BaF4Sr (#123) by PET-MAD-S 1.6+D3(BJ) (machine-learned potential) → highest Gamma-point phonon wavenumber of the calculated cell 343.8 1/cm, mixing enthalpy with respect to Fm-3m BaF2 and Fm-3m SrF2 17.27 meV atom⁻¹
lithium carbonate (Li2CO3) (#12) by PBE → highest Gamma-point phonon wavenumber of the calculated cell 1447 1/cm
Ge2HfO8Ti (#71) by r2SCAN+rVV10 → highest Gamma-point phonon wavenumber of the calculated cell 849.0 1/cm
CdMg3Te4 (Pm) by r2SCAN+D3(BJ) → highest Gamma-point phonon wavenumber of the calculated cell 273.0 1/cm
CsGe2I6K (#160) by PET-MAD-S 1.6 (machine-learned potential) → highest Gamma-point phonon wavenumber of the calculated cell 167.7 1/cm
Nb2O8ScY (#3) by MACE-MPA-0+D3(BJ) (machine-learned potential) → highest Gamma-point phonon wavenumber of the calculated cell 782.7 1/cm
Li5Na3O4 (#215) by PBEsol → highest Gamma-point phonon wavenumber of the calculated cell 543.6 1/cm
3C-silicon carbide by r2SCAN → highest Gamma-point phonon wavenumber of the calculated cell 834.8 1/cm
Hf3O8Ti (#121) by PBEsol → highest Gamma-point phonon wavenumber of the calculated cell 736.9 1/cm
HfO6Sr2Zr (#87) by MACE-MPA-0+D3(BJ) (machine-learned potential) → highest Gamma-point phonon wavenumber of the calculated cell 793.3 1/cm
Au2ClCs2I5 (#107) by MACE-MPA-0 (machine-learned potential) → highest Gamma-point phonon wavenumber of the calculated cell 285.6 1/cm, mixing enthalpy with respect to I4/mmm CsAuCl3 and I4/mmm CsAuI3 5.094 meV atom⁻¹
PbSe4Sn3 (#221) by PET-OMAD-S (machine-learned potential) → highest Gamma-point phonon wavenumber of the calculated cell 100.9 1/cm, mixing enthalpy with respect to Fm-3m SnSe and Fm-3m PbSe 3.383 meV atom⁻¹